Formula	System	Theory	Remark	Result
a-SiO2 (4.1 OH/nm²)	reaction FC6H4NH2 → C6H5FN* + H* (by N-H scission, opening one of the surface's Si-O bonds), lateral cell area: 1.45 nm²	optB88-vdW//r2SCAN+rVV10	r2SCAN+rVV10 missed its lab check on barriers; one patch of a glass that a learned potential made; the slab has a lower form	activation barrier from the adsorbed state 1.83 eV; ΔE‡ relative to the separated reactants 0.49 eV
Si(111), with one Br on each top Si atom	etch step (*Si)3SiBr + Br(g) → (*Si)2SiBr2 + *Si• (Br• breaking the Si-Si back bond), 1.15 nm² cell	HSE06-D3(BJ)//r2SCAN+rVV10	this method missed its lab check on barriers; a higher saddle may lie on the way; a lower path may exist; its electronic state is in doubt; semilocal DFT tends to lower or remove radicals' barriers; the saddle covers only part of the step	activation energy from the adsorbed state 2.49 eV